Simulation summary

- triclinic C18H16ClN3O2 [P-1]: r2SCAN+rVV10 N 2p orbital occupancy per atom 3.3, barycentre of the filled part of the N 2p band referenced to the valence band edge Ev -4.44 eV, Cl 3p orbital occupancy per atom 5.1, barycentre of the filled part of the Cl 3p band referenced to the valence band edge Ev -3.52 eV
- monoclinic Hg2SBrCl [C2/m]: r2SCAN+rVV10 Hg 5d orbital occupancy per atom 9.9, barycentre of the filled part of the Hg 5d band referenced to the valence band edge Ev -5.83 eV, S 3p orbital occupancy per atom 4.8, barycentre of the filled part of the S 3p band referenced to the valence band edge Ev -2.11 eV, Br 4p orbital occupancy per atom 5.5, barycentre of the filled part of the Br 4p band referenced to the valence band edge Ev -1.69 eV
- tetragonal Ag2In intermetallic [I4/mmm]: r2SCAN meta-GGA Ag 4d orbital occupancy per atom 9.8, Ag 4d-band center vs. EF (occupied states) -5.19 eV, In 5s orbital occupancy per atom 1.4, In 5s-band center vs. EF (occupied states) -5.71 eV, In 5p orbital occupancy per atom 2.5, In 5p-band center vs. EF (occupied states) -3.39 eV
- tetragonal FeCu4ZnAl2 intermetallic [P4/mmm]: r2SCAN meta-GGA Al 3p orbital occupancy per atom 3.0, Al 3p-band center vs. EF (occupied states) -3.97 eV
- tetragonal W4Mo intermetallic [I4/m]: r2SCAN meta-GGA W 5d orbital occupancy per atom 4.9, W 5d-band center vs. EF (occupied states) -3.22 eV, Mo 4d orbital occupancy per atom 5.2, Mo 4d-band center vs. EF (occupied states) -3.14 eV
- Sr4InGa2 [R-3m]: r2SCAN meta-GGA In 5s orbital occupancy per atom 1.7, In 5s-band center vs. EF (occupied states) -5.13 eV, In 5p orbital occupancy per atom 2.5, In 5p-band center vs. EF (occupied states) -1.41 eV, Ga 4s orbital occupancy per atom 1.7, Ga 4s-band center vs. EF (occupied states) -5.65 eV
- monoclinic LiKSiAs2 [C2/m]: r2SCAN meta-GGA K 3p orbital occupancy per atom 6.0, barycentre of the filled part of the K 3p band referenced to the valence band edge Ev -15.15 eV, Si 3p orbital occupancy per atom 2.5, As 4s orbital occupancy per atom 1.6, barycentre of the filled part of the As 4s band referenced to the valence band edge Ev -10.83 eV, As 4p orbital occupancy per atom 4.1
- ZrIn2 [Pnma]: r2SCAN meta-GGA Zr 4d orbital occupancy per atom 3.2, Zr 4d-band center vs. EF (occupied states) -1.59 eV, In 5s orbital occupancy per atom 1.1, In 5s-band center vs. EF (occupied states) -5.73 eV, In 5p orbital occupancy per atom 2.1, In 5p-band center vs. EF (occupied states) -3.04 eV